Crystal; Space group; Case; Theory; Remark; Result
amorphous gallium zinc oxide with an atomic Ga:Zn ratio of 2:1; -; "Ga atom (with a share of the trapped electrons; neighbours O at 1.89, 1.98 and 2.07 Å; nearest metal Ga at 2.64 Å; 1.42 Å from the defect) at an O vacancy (charge 0; the missing O was bonded to 3 Ga; nearest metals Ga at 1.4 Å, Ga at 1.6 Å, Ga at 2.3 Å, Zn at 3.2 Å and Ga at 3.3 Å)"; HSE06 ΔSCF on r²SCAN geometries; "not checked against measurements; a learned potential made the glass"; Ga 2p core-level binding energy shift relative to the Ga average in the defect-free film -0.20 eV
clean (110) facet of Mo; -; "reaction C4H4N* + H2 → pyrrole + H* at a full inhibitor layer of pyrrole (bound by pyrrole → C4H4N* + ½ H2; 4.6 per nm²), 1.54 nm² cell, gas at 10 Pa"; transition-state theory on r²SCAN+rVV10; this method missed its lab check on layers' densities and losses; "k_B T² d ln k_des/dT for the gaseous product at 250 °C 0.53 eV; log10 of the prefactor of desorption of the gaseous product in s⁻¹ at 250 °C 15.6; log10[k_des(product) (s⁻¹)] at 250 °C 10.5"
cubic Cu (copper); Fm-3m; interstitial S at the 1/2⟨110⟩ edge dislocation, Burgers vector 1/2⟨110⟩, line along ⟨112⟩, glide plane (111), one defect per 8.7 Å of line; GGA-PBEsol; the same calculation in r2SCAN missed its lab check; defect–dislocation binding energy, positive for attraction 1.56 eV
Ruddlesden-Popper Ba2ZrO4; -; (001) film at +2% biaxial strain, space group P42/ncm, the ideal Ruddlesden-Popper cell's axes a ≤ b, single domain at 0 K and fixed strain; GGA-PBEsol; not checked against measurements; "mean static dielectric constant ε_0 44.8; out-of-plane ε(0) 18.8; static dielectric constant ε_0 in the a direction 57.8; ε_b(0) 57.8; c-axis static dielectric constant 18.8"